Calculations on LiInO2 in P63/mmc (at 4 GPa) with WC yield a mean atomic volume of 13.3 Å3/atom.